DFT results

Within GGA-PBEsol, a neutral N interstitial in Ti3TaAl8 (space group Cm) (24-atom cell) is found to have an electronic DOS in a window of about ±0.4 eV centered on the Fermi energy of 0.472 states/eV per atom. orthorhombic IrGe (space group No. 62) was studied in DFT-LDA, where its electronic DOS in a window of about ±0.2 eV centered on the Fermi energy equals 0.543 states/eV per atom.